Calculated properties

Within HSE06 at r2SCAN's lattice, a pair made of a B substitutional and a S substitutional in Si (charge state 0, C_3v symmetry) is found to have a ⟨d(B–Si)⟩ (defect B, 3 neighbors, 64-site cell, 1 k-point) of 2.024 Å and a ⟨d(S–Si)⟩ (defect S, 3 neighbors, 64-site cell, 1 k-point) of 2.333 Å.